harmonic transition-state theory on rev-vdW-DF2 predicts that the reaction Ru(PhEt)(chd)* → Ru(cyclo[C(CHCH3)CHCHCHCHCH])(chd)* + H* on Ru(0001) precovered with 10.1 H per nm² (1.59 nm² cell, PhEt: ethylbenzene, chd: 1,3-cyclohexadiene) (remark: this method missed its lab check on clean surfaces' barriers; the search may have missed a lower arrangement of the layer; may be too fast, as any rise to the separated fragments isn't counted) has a log10 of the rate constant of the forward reaction in s⁻¹ at 200 °C of 10.7, a log10 of the rate constant of the forward reaction in s⁻¹ at 300 °C of 11.1 and a log10 of the rate constant of the forward reaction in s⁻¹ at 400 °C of 11.4.
harmonic transition-state theory on optB88-vdW//rev-vdW-DF2 gives HCOOH* + Cl* → HCOO* + HCl* over Mo(110) at an Cl precoverage of 5.3 per nm² (surface cell area 1.12 nm²) (remark: the same calculation in rev-vdW-DF2 missed its lab check on clean surfaces' barriers; the layer rearranges into a higher form than its reference, and a lower one may exist; only an estimate, as no saddle converged) a log₁₀(k_1/s⁻¹), forward step, per site with θ = 1 for each adsorbed reactant, T = 200 °C of 4.1, a log₁₀(k_1/s⁻¹), forward step, per site with θ = 1 for each adsorbed reactant, T = 300 °C of 5.7 and a log₁₀(k_1/s⁻¹), forward step, per site with θ = 1 for each adsorbed reactant, T = 400 °C of 6.8.